strontium cobalt silicide (SrCoSi) (P4/nmm, #129); DFT-HSE06 (remark: doubtful: it includes the strain energy of another functional's geometry); formation energy -0.30 eV per atom
intermetallic Ti$_3$Nb$_2$Ru$_5$ (P4/mmm, #123), (101) slab, 9.0 Å thick layer; DFT-PBEsol; surface energy 3.00 J/m²
SrLaAgSe3 (P21/m), (010) surface, 8.5 Å film; DFT-PBEsol; surface energy 0.76 J/m²
Sc2Ir3Ga (P-3m1), (10-10) surface, 7.6 Å film; rev-vdW-DF2; calculated band gap 0.00 eV